Computed values

Q: What does r²SCAN, for the best-conducting or the mean polarisation give for HfTiSb [I4/mmm, No. 139] (remark: above a zero of ε1 at 0.91 eV that is too damped to count)?
A: The energy of the lowest plasmon for the best-conducting or the mean polarisation is 17.46 eV.

Q: What does r²SCAN+rVV10, for the best-conducting or the mean polarisation give for In4SbTe3 [Pm-3m] (remark: above a zero of ε1 at 1.38 eV that is too damped to count)?
A: The energy of the lowest plasmon for the best-conducting or the mean polarisation is 14.08 eV.

Task: estimate the r²SCAN, for the best-conducting or the mean polarisation result for CaCu3Ga2 [Cmmm, No. 65] (remark: above a zero of ε1 at 2.15 eV that is too damped to count).
Answer: energy of the lowest plasmon for the best-conducting or the mean polarisation 13.41 eV

Q: What does r²SCAN, for the best-conducting or the mean polarisation give for DyAl2Ge2 [P-3m1, No. 164] (remark: above a zero of ε1 at 1.40 eV that is too damped to count)?
A: The energy of the lowest plasmon for the best-conducting or the mean polarisation is 15.50 eV.

Task: estimate the r²SCAN, for the best-conducting or the mean polarisation result for Sc2GeN [P63/mmc, No. 194] (remark: above a zero of ε1 at 3.86 eV that is too damped to count).
Answer: energy of the lowest plasmon for the best-conducting or the mean polarisation 14.34 eV

Q: What does r²SCAN, for the best-conducting or the mean polarisation give for Bi4AsTe7 [P-3m1] (remark: above a zero of ε1 at 0.27 eV that is too damped to count)?
A: The energy of the lowest plasmon for the best-conducting or the mean polarisation is 6.07 eV.

Q: What does PBEsol, for the best-conducting or the mean polarisation give for Cu3TiTe4 [P-43m, No. 215] (wavelength: 633, thickness: 10) (remark: above a zero of ε1 at 0.77 eV that is too damped to count)?
A: The energy of the lowest plasmon for the best-conducting or the mean polarisation is 15.27 eV.

Task: estimate the r²SCAN, for the best-conducting or the mean polarisation result for MnZn8 [I4/mmm].
Answer: energy of the lowest plasmon for the best-conducting or the mean polarisation 12.79 eV